triclinic InPS2Se2 (P1, No. 1); r2SCAN meta-GGA (remark: doubtful); hole effective mass mh* harmonically averaged over directions: 0.805 m_0
trigonal NaCaInF6 (P3, No. 143); DFT (PBEsol) (remark: doubtful); hole effective mass mh* harmonically averaged over directions: 5.731 m_0